DFT results

As2CdNa4 (11-20) (space group No. 166), 12.8 Å thick film | DFT-LDA | IP 3.77 eV
Co3Sc2Si (10-10) (space group No. 194), 4.3 Å thick film | DFT (PBEsol) | net magnetic moment μ 0.27 μB/atom
InLi2Ni (110) (space group No. 216), 10.8 Å thick film | WC (remark: doubtful: it includes the strain energy of another functional's geometry) | surface energy σ 0.98 J/m^2
NaMn3O6 (space group C2/m), (010) surface, 12.6 Å film | r2SCAN+rVV10 | largest local magnetic moment (spin contribution) 3.275 μ_B